Simulation summary

rhombohedral ordered Ta0.2Nb0.8 (R-3m, rhombohedral), on the lattice of TaMo4 by DFT (PBEsol) → computed band gap 0.0 eV
orthorhombic HfZn2Ga (F222, orthorhombic) by HSE06 hybrid DFT → computed band gap 0.0 eV
tetragonal YAlIn2N4 (P-42m, tetragonal) by HSE06 hybrid DFT → computed band gap 1.8 eV
trigonal CdPbSeTe (P3m1, trigonal), at 4.5 GPa by HSEsol → computed band gap 0.3 eV
IrNi (P4/mmm) by HISS → computed band gap 0.0 eV
Mg2ZnSSe2 (Cmc21) by HSE12 → computed band gap 3.9 eV
rhombohedral AgBiSTe (R3m, rhombohedral) by HSE06 hybrid DFT → computed band gap 1.1 eV
rhombohedral In4AlAs3Sb2 (R3m, rhombohedral), +1.5% biaxial strain in the (0001) plane, other dimensions held by HSE06 hybrid DFT → computed band gap 0.0 eV